Compound, Case, Theory, Remark, Result
Zn(acac) adsorbed on Ir(111), acac: acetylacetonate, RPBE//rev-vdW-DF2, the same calculation in rev-vdW-DF2 missed its lab check, "energy of formation from Zn(s), CH4(g), H2O(g) and H2(g) 5.86 eV"
substitutional Cl on the O site in amorphous In-Ga-O (In:Ga = 2:1), "at an O site originally bonded to Ga at 1.86 Å, Ga at 1.94 Å, In at 2.26 Å, Fermi level at the conduction band minimum, against ½Cl2 and ½O2", HISS, a learned potential made the glass; not checked against measurements; one site in one model, "E_form, charge state +1 2.06 eV"
interstitial O2 molecule in amorphous In-Ga-Zn oxide (In:Ga:Zn = 2:1:1), "at a site beside a void where it rests at charge 0 as a triplet O2 molecule, with O bonded to no metal, and O bonded to Zn at 2.49 Å, Fermi level at the conduction band minimum, against O2 gas", DD-PBE0, "a learned potential made the glass; not checked against measurements, and a related check on crystals missed; without dispersion; one site in one model; includes a lasting rearrangement of the glass", "E_form, charge state -2 -0.19 eV"
CH2CHCH2-precovered Mo(110) (2.7 CH2CHCH2 per nm²) with adsorbed NH2NH, 1.12 nm² cell, RPBE//rev-vdW-DF2, the same calculation in rev-vdW-DF2 missed its lab check on clean surfaces, ΔE_f [NH3(g)/H2(g) reference] 1.13 eV; change in adsorption energy relative to the clean surface (positive = weaker binding) 0.57 eV
CH3C(O)CHC(CH2)O adsorbate on the aluminum-terminated (001) face of θ-CuAl2, -, optB88-vdW//rev-vdW-DF2, the same calculation in rev-vdW-DF2 missed its lab check, "formation energy (gas-phase references: CH4, H2O, H2) 2.25 eV"
F on O's site in amorphous InGaZnO4 of low density (5.24 g/cm³), "at an O site originally bonded to Ga at 1.86 Å, Ga at 1.90 Å, Zn at 2.03 Å, Zn at 2.27 Å, Fermi level at the conduction band minimum, against ½F2 and ½O2", r2SCAN, a learned potential made the glass; not checked against measurements; one site in one model, "E_form, charge state +1 -0.33 eV"
Si-terminated TiSi(210) slab with Ti(C6H6) adsorbed (bulk axes b < c < a), -, rev-vdW-DF2, this method missed its lab check, "formation energy (reference species: Ti(s), CH4(g), H2(g)) 5.10 eV"
RuF on O/Ru(0001) at an O precoverage of 3.9 atoms/nm², 1.02 nm² cell, optB88-vdW//rev-vdW-DF2, the same calculation in rev-vdW-DF2 missed its lab check on clean surfaces, "formation energy (reference species: Ru(s), HF(g), H2(g)) 0.83 eV; change in adsorption energy relative to the clean surface (positive = weaker binding) 0.71 eV"
N occupying the oxygen site in a-In2O3, "at an O site originally bonded to In at 2.06 Å, In at 2.13 Å, In at 2.21 Å, In at 2.44 Å, Fermi level at the conduction band minimum, against ½N2 and ½O2", HSE06, "a learned potential made the glass; not checked against measurements, and a related check on crystals missed; a single hole may be bound too weakly; one site in one model", "E_form, charge state 0 4.91 eV"
O interstitial in amorphous In-Ga-Zn-O (In:Ga:Zn = 2:1:3), "at a site where it rests at charge 0 as a peroxide ion, with O bonded to Zn at 1.95 Å, Zn at 1.97 Å, Zn at 2.43 Å, and O bonded to Zn at 1.95 Å, In at 2.22 Å, Fermi level at the conduction band minimum, against ½O2", HISS, "a learned potential made the glass; not checked against measurements, and a related check on crystals missed; a single hole may be bound too weakly; one site in one model; a lower form of another sort isn't counted", "E_form, charge state -1 0.78 eV"
SiH2CH2CHCH2 adspecies on the Si-terminated (011) surface of IrSi (cell axes b < a < c), -, optB88-vdW//rev-vdW-DF2, the same calculation in rev-vdW-DF2 missed its lab check, "formation energy (gas-phase references: CH4, SiH4, H2) 0.85 eV"
Al(C2H5) on the Al/Rh-terminated (110) surface of RhAl, -, optB88-vdW//rev-vdW-DF2, the same calculation in rev-vdW-DF2 missed its lab check, "formation energy (reference species: Al(s), CH4(g), H2(g)) -0.31 eV"